Within LAK on r2SCAN geometries, an O atom (bonded to 2 Ga and 1 Zn; 3.30 Å from the defect) at interstitial H (charge -1; as H on metal; nearest metals Zn at 1.6 Å, In at 2.0 Å, Ga at 2.9 Å, Ga at 3.1 Å and In at 3.3 Å) in amorphous InGaZnO4 of low density (5.24 g/cm³) (remark: such values missed their lab check; a learned potential made the glass; usually not the lowest form at this charge) is found to have a ¹⁷O QCC (C_Q) of 5.33 MHz.